First-principles data

Q: What does ωB97X-D3(BJ) give for an intermediate of the gas-phase ligand exchange TaH(CH3)2Cl2 + AlH3 → TaH2(CH3)Cl2 + AlH2(CH3) (singlet, with both the old and the new bonds)?
A: The d(Ta–C) for the bond broken by the reaction is 2.32 Å, the MBO of the Ta–C bond that breaks in the reaction is 0.64, the d(Al–H) for the bond broken by the reaction is 1.68 Å, the MBO of the Al–H bond that breaks in the reaction is 0.42, the Ta-H internuclear distance for the bond formed in going from reactants to products is 1.90 Å and the MBO(Ta–H) for the bond formed during the reaction is 0.48.

Task: estimate the HSE06 hybrid DFT result for a Si dangling bond (backed by three Si) with added O near the interface of SiO2 on Si0.75Ge0.25(001) strained to Si (0.8 Å into the Si0.75Ge0.25 from interface 2) (remark: one site in one model; the site was built around H, so may be tight; a lower structure may be missing; the passivant also bonds to other atoms; not checked against measurements).
Answer: binding energy of O relative to a free O atom (positive if bound), charge state -1 before and after binding 5.99 eV, binding energy (BE) relative to gas-phase atomic O (EF − E_VBM = 0 in Si0.75Ge0.25, positive means bound) 5.31 eV, binding energy with respect to free atomic oxygen for a mid-gap Fermi level in Si0.75Ge0.25 (positive means favourable) 5.77 eV and binding energy with respect to free atomic oxygen for a Fermi level at the Si0.75Ge0.25 conduction-band edge (positive means favourable) 5.99 eV

Q: What does r2SCAN+rVV10 give for the band of the O-H stretch of hydrogen-bonded OH bonded to two Al (the lower in wavenumber of 2 such; 3 modes per cell) at the reacting site before the step O-SiMe3* + ZnEt2 → O-ZnEt* + SiMe3Et (earlier: SiMe3(NMe2) binds at O-H and loses NMe2 as HNMe2) on hydroxylated alpha-Al2O3 (0001) carrying 15.3 × 10¹⁴ bridging OH/cm² (1.4 nm² supercell)?
A: The average length of the bonds undergoing the stretching vibration is 0.973 Å, the Cartesian force constant of the bonded pair projected onto the bond axis is 43.9 eV/Å² and the H···O hydrogen bond distance is 2.07 Å.

Q: What does harmonic transition-state theory on r2SCAN+rVV10//rev-vdW-DF2 give for the surface reaction SiClF3* → SiF3* + Cl* over ZrSi2(021), Si-terminated, axes c < a < b (remark: the same calculation in rev-vdW-DF2 missed its lab check on barriers; DFT didn't follow the whole path)?
A: The log10 of the forward rate constant in s⁻¹ at 200 °C is 5.0, the log10 of the forward rate constant in s⁻¹ at 300 °C is 6.1, the log10 of the forward rate constant in s⁻¹ at 400 °C is 6.9, the base-10 logarithm of the per-site reverse rate constant in s⁻¹ at 300 °C and unit coverages is -7.3 and the reactive sticking coefficient at 300 °C (log10) is -7.4.

Q: What does HSE06 hybrid DFT give for H interstitial in amorphous Sn-Zn-O (Sn:Zn = 1:1) (mean over 5 sites with 2 Sn around the hydroxyl's O, Fermi level at the conduction band minimum, against ½H2) (remark: a learned potential made the glass; not checked against measurements)?
A: The ΔEf (charge +1) is -0.78 eV.

Q: What does PBE0-D3(BJ)//ωB97X-D3(BJ) give for gaseous ZrCl4(NCMe) (name: (acetonitrile)tetrachlorozirconium) (remark: not checked against measurements; the ion may have a lower form)?
A: The adiabatic EA (anion rearranges during geometry optimization) is 1.51 eV.

Q: What does rev-vdW-DF2//r2SCAN+rVV10 give for the reaction N-H* + AlH3(NEtMe2) → N-AlH2(NEtMe2)* + H2 (first ligand exchange) on NH2/NH-terminated β-Si3N4(0001) (6.0 and 6.0 nm⁻², respectively) (1.50 nm² surface cell) (remark: r2SCAN+rVV10 missed its lab check on barriers)?
A: The barrier height ΔE‡ referenced to the adsorbed reactant state is 1.05 eV, the E(TS) − E(separated reactants) is 0.30 eV and the reverse barrier height measured from the adsorbed product state is 1.08 eV.

Task: estimate the r2SCAN on r2SCAN+rVV10 geometries result for a surface Ta atom (bonded to H and 10 Ta, and to F of the adsorbate; level with the adsorbate-free surface's top heavy atom) beside reacted HF (split into F (on Ta) and H (on Ta)) on clean Ta(110) surface (at a coverage of 0.81/nm²) (remark: other products may be lower).
Answer: ground-state QTAIM charge of Ta 0.33 e and Bader atomic charge q(Ta) in the core-hole final state, hole charge counted -0.35 e

Q: What does r2SCAN meta-GGA give for polar orthorhombic (Pca21) ZrO2 with N on 3.12% of the anion sites and compensating vacancies on 1.56% of the O sites ((111) film at 0% biaxial strain, Zr32O61N2 cell, uniform polarization reversal with oxygen crossing the cation planes, through Pbcm) (remark: not checked against measurements)?
A: The activation barrier for ferroelectric switching is 157.3 meV per formula unit, the energy of the polarization-reversed state with respect to the starting state, for a fixed dopant arrangement is 18.4 meV per formula unit and the spontaneous polarisation along c, taken as half the switched charge is 67.6 μC/cm².

Q: What does DD-r2SCAN give for B on Al's site next to Sc on Al's site in wurtzite AlN in P63mc (in its lowest form at each charge) (remark: not checked against measurements)?
A: The minimum principal component of the elastic dipole tensor for q = 0 (positive = expansive) is -7.1 eV, the middle principal value of the elastic dipole tensor Pij at q = 0 (positive = expands the crystal) is -3.9 eV and the maximum eigenvalue of the elastic dipole tensor Pij for q = 0 (positive = expansive) is -1.4 eV.

Task: estimate the ωB97X-D3(BJ) result for the gas-phase silylation MoH2Cp2 + SiHCl3 → MoH(SiCl3)Cp2 + H2.
Answer: reaction entropy ΔSr (298 K, 1 bar) -57.6 J/(mol K) and vibrational zero-point term in ΔrH -12.2 kJ/mol

Q: What does r2SCAN meta-GGA give for the 13 O atoms (those within 4 Å of the defect) at interstitial H (charge -1; as H on metal; nearest metals In at 1.8 Å, In at 1.9 Å, In at 2.7 Å, In at 3.0 Å and Zn at 3.2 Å) in amorphous In-Ga-Zn oxide (In:Ga:Zn = 3:2:1) (remark: not checked against measurements; a learned potential made the glass; usually not the lowest form at this charge; without the cell's charged background, about 0.2 eV higher per unit of positive charge)?
A: The mean O 1s binding energy shift in the initial-state approximation, relative to the same atoms without the defect is -0.15 eV.

Q: What does HSE06+D3(BJ) give for a Mo vacancy near the interface of amorphous HfO2 on monolayer MoS2 (distance 3.1 Å from interface 2 into the MoS2 monolayer, site bonded to 6 S atoms) (remark: one site in one model; the carrier is trapped on other atoms nearby; this method missed its lab check)?
A: The isotropic 95Mo hyperfine parameter at the most spin-polarized atom in charge state -3 is 33.0 MHz.

Q: What does rev-vdW-DF2 give for an ordered monolayer of the alcohol C4H10O (R-OH → RO* + ½ H2, R = butyl) on bare Ir(111) (4.49 molecules per nm², 2 per cell) (remark: this kind of calculation missed its lab check; such changes were mostly too negative)?
A: The change in work function after coating (Δφ) is -1.27 eV.

Task: estimate the harmonic transition-state theory on rev-vdW-DF2 result for the reaction Ru(cymene)(tmm)* → Ru(CH2C(CH)CH2)(cymene)* + H* on Ru(0001) precovered with 3.8 NH per nm² (1.59 nm² cell, cymene: p-cymene, tmm: trimethylenemethane) (remark: this method missed its lab check on clean surfaces' barriers; any barrier to entering the layer is left out; may be too fast, as any rise to the separated fragments isn't counted).
Answer: common logarithm of the reaction probability per surface collision from the gas phase at 300 °C, layer blocking not included -0.3

Task: estimate the harmonic transition-state theory on RPBE//rev-vdW-DF2 result for the reaction Mo(CH3NCH2)(N(CH3)2)* → Mo(N(CH3)2)* + CH3NCH2* on Si-terminated Mo3Si(110) precovered with 14.8 Si per nm² (1.35 nm² cell) (remark: the surface itself rearranges; the layer has a lower arrangement that the search missed; the saddle has no imaginary mode on a rigid slab).
Answer: log10 of the forward rate constant in s⁻¹ at 200 °C 9.0, log10 of the forward rate constant in s⁻¹ at 300 °C 9.7, log10 of the forward rate constant in s⁻¹ at 400 °C 10.2 and base-10 logarithm of the per-site reverse rate constant in s⁻¹ at 300 °C and unit coverages 0.8